First-principles data

Q: What does DFT (r2SCAN) give for TaAcO₄ (Cmc2₁, no. 36)?
A: The average volume per atom is 14.2 Å³ per atom.